Simulation summary

| compound | system | functional | remark | result |
|---|---|---|---|---|
| 4H-SiC | Al-on-Si substitution, 4H polytype, charge 0, spin 1/2, on the hexagonal site of Si, about C1 symmetry, nucleus: C with 4 Si at 1.89 to 1.90 Å, 6.07 Å from the atom with the most spin | PBEsol on HSE06 geometries | the cell is far too small for this state; sensitive to the k-mesh; rough, as it's sensitive to the k-mesh | isotropic ¹³C hyperfine coupling a 1.95 MHz; axial ¹³C hyperfine coupling b (A∥ = a + 2b) 3.74 MHz |
| cubic diamond (C) | substitutional Cl, charge -1, spin 1, about C2v symmetry, nucleus: C with 4 C at 1.53 to 1.55 Å, 2.33 Å from the atom with the most spin, mean of 2 alike | PBEsol on HSE06 geometries | - | isotropic ¹³C hyperfine coupling a 9.17 MHz; axial ¹³C hyperfine coupling b (A∥ = a + 2b) 0.73 MHz; net spin on the atom (in its Voronoi cell) 0.017 electrons |